Simulation summary

According to HISS, the (100) surface of Ga2O3 [Pbcn] (7.4 Å film) (remark: doubtful: it includes the strain energy of another functional's geometry) has a specific surface energy of 1.24 J m⁻².
According to HSE06 hybrid DFT, a (100) slab of monoclinic KAuBr3 [C2/m] (t_film = 5.4 Å) (remark: doubtful: it includes the strain energy of another functional's geometry) has a specific surface energy of 0.12 J m⁻².